Simulation summary

α-sodium ferrite, neutral O vacancy
functional: r2SCAN+U
vacancy-induced change in total magnetic moment: 2 Bohr magnetons